Formula & Space group & Method & Result \\
\hline
Co$_2$MgKCl$_8$ & No. 2 & DFT-HSE06 & calculated least direct gap 0.44 eV \\
SnGe2Br6 & P-3m1 & DFT-HSE06 & calculated least direct gap 2.62 eV; calculated band gap with spin-orbit coupling 2.56 eV; calculated least direct gap with spin-orbit coupling 2.57 eV \\
NpCa$_4$N$_5$ & No. 87 & DFT-HSE06 & calculated least direct gap 2.57 eV; calculated band gap with spin-orbit coupling 2.18 eV; calculated least direct gap with spin-orbit coupling 2.36 eV \\
W$_2$ZnBa$_3$O$_9$ & No. 5 & DFT-HSE06 & calculated least direct gap 0.91 eV \\